{"formula": "KZnCrTe3", "sg": "No. 11", "xc": "r2SCAN+rVV10", "mean Bader charge on potassium atoms [e]": 0.80, "mean Bader charge on zinc atoms [e]": 0.53, "mean Bader charge on chromium atoms [e]": 1.05, "mean Bader charge on tellurium atoms [e]": -0.79}
{"formula": "La2Pt4In3Si", "sg": "No. 115", "xc": "r²SCAN", "mass density [g/cm^3]": 10.9}
{"formula": "FrMnF4", "sg": "P4/n", "xc": "r2SCAN+U", "electric field gradient V_zz at Mn [×10²¹ V/m²]": 1.74, "asymmetry parameter of the electric field gradient at Mn": 0.78, "Mn quadrupolar coupling magnitude [MHz]": 13.9, "highest Mn NQR frequency [MHz]": 3.80}
{"formula": "CuSc6S5", "sg": "C2/m", "xc": "r²SCAN", "interband imaginary permittivity ε″ at 3 eV": 4.2, "interband imaginary permittivity ε″ at 5 eV": 6.4}